Hf₂BC in Cmcm, #63, (111)-oriented surface; r2SCAN; surface energy σ: 2.13 J m⁻²